## H-covered Cu(111) at a coverage of 9.1 H atoms/nm², starting from the clean surface, removal of one surface atom as Cu(g), 0.66 nm² cell
RPBE//r2SCAN+rVV10 results
remark: not checked against measurements; an upper bound
E_removal (easiest site found, any ligands from the surface): 3.81 eV

## free-standing (112) slab of tetragonal (P42/nmc) HfO2 with 8 cation layers, indexed on a 3.6 × 3.6 × 5.2 Å cell, at -3% biaxial strain, bare
PBEsol on r2SCAN+rVV10 geometries results
remark: not checked against measurements; it may have no barrier to the lower form; only metastable
specific surface energy (mean of both faces, relative to the equally strained crystal): 1.57 J m⁻²
energy with respect to strain-free monoclinic bulk (P21/c): 615.2 meV per cation
magnitude of the vacuum-level offset between the two faces: 0.00 eV

## Si(100)-(2×1), with one H on each dimer atom, band of the Si-H stretch of SiH bonded to three Si (8 modes per cell), 1.2 nm² cell
DFT (PBEsol) results
remark: not checked against measurements; rough, from few k-points
in-plane infrared intensity Ix + Iy per cell: 150 km/mol

## monoclinic InGaZnO4 (space group P2/m, No. 10), point defect Cr_Ga, with its cations ordered, net spin 2 μB at charge +1 and 3 μB at charge 0
HISS + one-dimensional multiphonon theory with HSE06 coupling results
remark: such values missed their lab check badly, and real capture can be far faster
hole capture cross-section σp at 300 K via direct multiphonon emission, defect charge q = 0 before capture: 2.8e-16 cm²

## a-Al2O3 (7.2 OH/nm²), reaction MoCl5 → MoCl4* + Cl* at a full inhibitor layer of 1-octanethiol (bound by OctSH + OH* → C8H17S* + H2O; 4.5 per nm²), less one molecule per cell,, 1.11 nm² cell, gas at 10 Pa
transition-state theory on optB88-vdW//r2SCAN+rVV10 results
remark: not checked against measurements; from a constrained structure, not a true saddle; one patch of a glass that a learned potential made; the slab has a lower form; with estimated vibrations
log10 of the surface reaction rate constant relative to the adsorbed state, k in s⁻¹, T = 400 °C: 1.9

## SiO2(101) (α-cristobalite, single SiOH: 4.9 nm⁻²), surface O atom (bonded to H and Si, and to Nb of the adsorbate; donating an H bond to O; 0.2 Å below the adsorbate-free surface's top heavy atom) beside intact adsorbed NbCl5, coverage 0.61 per nm²
HSE06 ΔSCF on r2SCAN+rVV10 geometries results
remark: its lab check passed, but had no case like this
BE(O 1s) relative to E_vac of the surface prior to adsorption (single-line experimental calibration): 539.09 eV
O 1s core-level shift with respect to the substrate line: 1.14 eV

## bare bixbyite In2O3(111), Cl atom (in Cl3Hf; bonded to Hf, and to In of the surface) of the adsorbed product of the step HfCl4 → HfCl3* + Cl*, coverage 0.56 per nm²
PBEsol ΔSCF on r2SCAN+rVV10 geometries results
remark: its lab check passed, but had no case like this; the product may have lower forms
BE(Cl 2p3/2) relative to E_vac of the surface prior to adsorption (single-line experimental calibration): 203.58 eV

## clean (110) surface of tungsten, reaction [C5H7O2]* + Zr(NMe2)4 → NMe2* + [C5H7O2]Zr(NMe2)3* (Zr(NMe2)4 = tetrakis(dimethylamido)zirconium) at a full inhibitor layer of acetylacetone (enol) (bound by Hacac → C5H7O2* + ½ H2; 2.7 per nm²), 1.48 nm² cell, gas at 10 Pa
transition-state theory on rev-vdW-DF2//r2SCAN+rVV10 results
remark: not checked against measurements; a higher saddle may lie on the way; with estimated vibrations
log10 of the surface reaction rate constant relative to the adsorbed state, k in s⁻¹, T = 250 °C: -20.4